V_O near the SiO2/relaxed Si0.25Ge0.75(001) interface, a-SiO2 side, 2.9 Å from interface 2, site with 2 Si nearest neighbors | HISS (remark: one site in one model; shallow levels aren't counted) | q (E_VBM ≤ EF ≤ E_CBM, Si0.25Ge0.75): 0.00 e